r2SCAN predicts that LaPt3Ga4 (P4/mmm) has a volume-normalised absorption cross-section of a small spherical particle in water over 400–700 nm of 24 μm²/μm³ and a volume-normalised absorption cross-section of a small spherical particle in water over 700–1350 nm of 3.7 μm²/μm³.

r2SCAN gives La2Ni4GeSi3 (P-4m2) a bulk modulus B of 128 GPa.

r2SCAN predicts that Ra2BiScO6 (Fm-3m) has an E_f of -2.60 eV/atom.

r2SCAN+rVV10 predicts that Ce2BiI2 (R-3m) has an atomic volume of 39.2 A^3/atom.

r2SCAN predicts that TlEuMo2O8 (P4/nnc) has an electron DOS effective mass of 2.9 m₀, a CB effective density of states at 300 K of 1.3e+20 cm^-3, an energy separation to the next conduction band of the same spin of 0.03 eV, a spin splitting between the conduction band edges of 3.27 eV, a hole eff. mass of 3.5 m₀ and a density-of-states mass md* for holes of 4.2 m₀.

r2SCAN predicts that Ce3Ni6Si2 (Im-3m) has a g(EF) of 0.94 per eV per atom.

r2SCAN predicts that Rh4Pd2In2C (P4/mmm) has a maximum ρλ over the transport axes of 13.1 ×10⁻¹⁶ Ω m².

r2SCAN predicts that SrLa8Co2 (C2/m) has a PDOS(EF) of strontium 4d orbitals per eV per atom of Sr of 0.59, a PDOS(EF) of lanthanum 5d orbitals per eV per atom of La of 0.81, a PDOS(EF) of lanthanum 4f orbitals per eV per atom of La of 0.081 and a PDOS(EF) of cobalt 3d orbitals per eV per atom of Co of 0.44.

r2SCAN gives LaNi2Si2 (P4/nmm) a mean La Bader volume of 19.6 Å³, a mean Ni Bader volume of 14.6 Å³ and a mean Si Bader volume of 15.8 Å³.

r2SCAN shifted to the HSE06 gap gives LaMgPH2 (P4mm) a long-wavelength limit of the optical refractive index n∞ of 2.77, a high-frequency dielectric constant of 7.65, a n at 589 nm of 3.31, a birefringence in the long-wavelength limit of 0.403, a birefringence at a wavelength of 589 nm of 0.760 and an optical absorption edge at 1 μm⁻¹ (direct transitions only) of 1.91 eV.

r2SCAN predicts that Ag4GaAl2 (P3m1) has a bulk modulus B of 99 GPa.

r2SCAN shifted to the HSE06 gap with spin–orbit coupling gives CsRb2TaPo4 (I-42m) a real part of the refractive index at 589 nm with the electric field perpendicular to c of 2.89 and a refractive index at 589 nm for light polarized along c of 2.85.

r2SCAN+U+rVV10 gives Rb2WBr6 (C2/m) a net spin moment of 0.00 μB/atom.

r2SCAN gives HfCrIr2 (P4/mmm) a modulus of the Cr atomic spin moment with SO coupling of 3.22 μ_B.

r2SCAN predicts that Ti3TaN4 (Pm-3m) has an electron occupation of the 3d subshell per titanium atom of 2.5, a normalized first moment of the occupied Ti 3d projected density of states about EF of -3.92 eV, an electron occupation of the 5d subshell per tantalum atom of 3.2, a normalized first moment of the occupied Ta 5d projected density of states about EF of -5.22 eV, an electron occupation of the 2p subshell per nitrogen atom of 4.2 and a normalized first moment of the occupied N 2p projected density of states about EF of -5.99 eV.

r2SCAN+U gives BaCoWO6 (C2) an AFM–PM transition temperature TN of 5.8 K, a magnetic transition temperature from mean-field theory (MFT) of 8.8 K, a TCW of 0.38 K, a magnon energy bandwidth of 7.0 meV, a highest magnon speed of 2.0 km s⁻¹ and a minimum spin-wave velocity of 0.74 km s⁻¹.

r2SCAN gives CaMgAgZn (F-43m) a reflectance at a wavelength of 450 nm of 65 %, a reflectance at a wavelength of 550 nm of 84 %, a reflectance at a wavelength of 633 nm of 86 % and a reflectance at a wavelength of 650 nm of 86 %.

r2SCAN+rVV10 gives Ba2Pt4Bi3Sb (P-4m2) a CIE L* of 74, a CIELAB a* of 5, a b* of 7 and a chroma in the CIE L*a*b* colour space of 8.

r2SCAN predicts that Mg8Ir2Ga (C2/m) has a bulk modulus B of 65 GPa.

r2SCAN+U predicts that CaFe4(PO4)4 (P-1) has a mean Ca Bader volume of 12.5 Å³, a mean Fe Bader volume of 10.6 Å³, a mean P Bader volume of 2.8 Å³ and a mean O Bader volume of 16.7 Å³.

r2SCAN gives LaYNi2Al4 (Amm2) a PDOS(EF) of lanthanum 5d orbitals per eV per atom of La of 0.82, a PDOS(EF) of lanthanum 4f orbitals per eV per atom of La of 0.057, a PDOS(EF) of yttrium 4d orbitals per eV per atom of Y of 0.65, a PDOS(EF) of nickel 3d orbitals per eV per atom of Ni of 0.28 and a PDOS(EF) of aluminum 3p orbitals per eV per atom of Al of 0.32.

r2SCAN gives LaIr3P (I4mm) a bulk modulus B of 207 GPa.

r2SCAN gives Sc6Fe2Co (Immm) a volume magnetization μ0M of 0.23 T and a spin polarization at the Fermi level of 16 %.

r2SCAN predicts that LaZnSn (P-6m2) has a PDOS(EF) of lanthanum 5d orbitals per eV per atom of La of 1.25, a PDOS(EF) of lanthanum 4f orbitals per eV per atom of La of 0.064, a PDOS(EF) of zinc 3d orbitals per eV per atom of Zn of 0.011, a PDOS(EF) of tin 5s orbitals per eV per atom of Sn of 0.006 and a PDOS(EF) of tin 5p orbitals per eV per atom of Sn of 0.11.